Simulation summary

compound, symmetry, system, theory, strain energy E_s [meV/atom], mean in-plane normal stress in the tension-positive convention [GPa]
HfZrTiN3, #44, "-3% (001) biaxial strain, out-of-plane dimension fixed", PET-OMAD-S (machine-learned potential), 39.89, -21.15